[DFT (LDA)] ZnPSeS2, neutral Se-on-S antisite in a sheet, 30-atom cell: CBM depth below vacuum = 4.25 eV